Crystal  Space group  Functional  Mobility with 10¹⁹ electrons per cm³ at 900 K by AMSET [cm²/(V s)]
Be2SnGeSb4  I-4  AMSET without the carriers' screening of phonons (r2SCAN's bands fitted to HSE06's, with spin-orbit coupling)  167